First-principles data

1. ScZrInGa (space group No. 99), (110) surface plane, 6.5 Å thick film: PBEsol (remark: doubtful) DOS near EF (about ±0.2 eV) 1.144 states/eV per atom
2. Au2InSn (space group No. 59), (100) surface plane, 6.4 Å thick film: HSE06 (remark: doubtful) DOS near EF (about ±0.2 eV) 0.399 states/eV per atom